Q: What does GGA-PBEsol give for tetragonal Ga₅LaNi [P4/mmm]?
A: The lowest zone-center optical phonon frequency (negative if imaginary) is 50.28 cm^-1.